Computed values

According to PBE0-D3(BJ)//ωB97X-D3(BJ), the gas-phase dissociative electron attachment e⁻ + GaF3(NHMe2) → GaF2(NHMe2) + F⁻ (remark: not checked against measurements) has a minimum energy thermochemically required for the reaction at 0 K of 2.30 eV.

At the r²SCAN-D4//ωB97X-D3(BJ) level, the gas-phase DEA reaction HfF2Cl + e⁻ → HfF2 + Cl⁻ (remark: not checked against measurements; the spin-orbit correction may lower a closed shell slightly too much) shows a minimum energy thermochemically required for the reaction at 0 K of 1.80 eV.

At the CCSD(T)//ωB97X-D3(BJ) level, the gas-phase dissociative ionization e⁻ + AlH2(OtBu) → AlH(OtBu) + H⁺ + 2 e⁻ (remark: not checked against measurements) shows a minimum energy thermochemically required for the reaction at 0 K of 17.20 eV.

At the ωB97M-V//ωB97X-D3(BJ) level, the gas-phase dissociative electron attachment e⁻ + NiCp → Ni⁻ + Cp (remark: not checked against measurements) shows a minimum energy thermochemically required for the reaction at 0 K of 1.87 eV.

According to CCSD(T)//ωB97X-D3(BJ), dissociative ionization of gaseous GeH3(SH) by electron impact to give GeH3 + SH⁺ + 2 e⁻ (remark: not checked against measurements) has a minimum energy thermochemically required for the reaction at 0 K of 13.63 eV.

At the CCSD(T)//ωB97X-D3(BJ) level, the SeH⁺ + F + 2e⁻ channel in electron ionization of gaseous SeHF (remark: not checked against measurements) shows a minimum energy thermochemically required for the reaction at 0 K of 13.02 eV.

According to B2GP-PLYP-D3(BJ)//ωB97X-D3(BJ), the gas-phase dissociative ionization e⁻ + IrMe(CO)2 → IrMe(CO)⁺ + CO + 2 e⁻ (remark: not checked against measurements) has a minimum energy thermochemically required for the reaction at 0 K of 10.20 eV.

At the CCSD(T)//ωB97X-D3(BJ) level, the gas-phase dissociative ionization e⁻ + MgH(tBu) → Mg(tBu)⁺ + H + 2 e⁻ (remark: not checked against measurements) shows a minimum energy thermochemically required for the reaction at 0 K of 9.04 eV.

According to B2GP-PLYP-D3(BJ)//ωB97X-D3(BJ), the gas-phase ion-pair formation e⁻ + PH2(SMe) → PH2⁺ + SMe⁻ + e⁻ (remark: not checked against measurements) has a minimum energy thermochemically required for the reaction at 0 K of 10.71 eV.

According to r²SCAN-D4//ωB97X-D3(BJ), the gas-phase dissociative ionization e⁻ + Ti(CH2SiMe3)Cl3 → Ti(CH2SiMe3)Cl2⁺ (rearranged) + Cl + 2 e⁻ (remark: not checked against measurements) has a minimum energy thermochemically required for the reaction at 0 K of 10.94 eV.

At the ωB97M-V//ωB97X-D3(BJ) level, the gas-phase dissociative electron attachment e⁻ + TaF5(NCMe) → TaF4(NCMe) + F⁻ (NCMe: acetonitrile) (remark: not checked against measurements) shows a minimum energy thermochemically required for the reaction at 0 K of 2.86 eV.

At the CCSD(T)//ωB97X-D3(BJ) level, the ionizing collision of an electron with a free CH2FBr molecule producing CH2F + Br⁺ + 2e shows a minimum energy thermochemically required for the reaction at 0 K of 14.57 eV.

At the CCSD(T)//ωB97X-D3(BJ) level, the gas-phase dissociative electron attachment e⁻ + Se(vinyl) → Se + C2H3⁻ (remark: not checked against measurements) shows a minimum energy thermochemically required for the reaction at 0 K of 2.46 eV.

According to r²SCAN-D4//ωB97X-D3(BJ), the gas-phase dissociative ionization e⁻ + GeMe3Et → GeMe3 + C2H5⁺ + 2 e⁻ (remark: not checked against measurements) has a minimum energy thermochemically required for the reaction at 0 K of 11.26 eV.

At the ωB97M-V//ωB97X-D3(BJ) level, electron-impact ion-pair formation from gas-phase TiCl4(AsH3) giving TiCl3(AsH3)⁺ and Cl⁻ (remark: not checked against measurements) shows a minimum energy thermochemically required for the reaction at 0 K of 7.21 eV.

According to ωB97M-V//ωB97X-D3(BJ), the gas-phase dissociative ionization e⁻ + MoO2(OMe) → MoO(OMe) + O⁺ + 2 e⁻ (remark: not checked against measurements) has a minimum energy thermochemically required for the reaction at 0 K of 19.96 eV.